crystal	space group	system	theory	remark	formation energy [eV/atom]	measured
In3AlN2P2	P3m1, No. 156	-	MACE-MPA-0 (machine-learned potential)	-	-0.15	-
La2AuAgSb4	P-4m2, No. 115	-	PET-OMat-S (machine-learned potential)	-	-0.76	-
Ti3Nb2VN6	Amm2, No. 38	-	PET-OMat-S (machine-learned potential)	-	-1.37	-
Sn3Ta3C4Ge2	P3m1, No. 156	-	rev-vdW-DF2	-	0.49	-
ZrMoRu2N2	P4mm, No. 99	-	LDA	-	-0.03	-
PbO	Cmce, No. 64	-	MACE-MPA-0 (machine-learned potential)	doubtful: it includes the strain energy of another functional's geometry	-1.20	PbO (phase not stated): formation enthalpy -219 kJ/mol (298 K)
Fe3Sn	P63/mmc	-	PBEsol	-	0.01	-
SnGe2S3	I4/mmm, No. 139	-	PET-MAD-S 1.6 (machine-learned potential)	-	-0.24	-
W2F5	C2/c, No. 15	-	LDA	-	-1.65	-
TmCo12B6	R-3m, No. 166	-	PBE	-	-0.35	-
CdZn3O4	P1	P1 order with 42% unlike pairs	PBE	doubtful: it includes the strain energy of another functional's geometry	-1.28	-
PbVS3	P63/mmc, No. 194	-	PBE	-	-0.56	-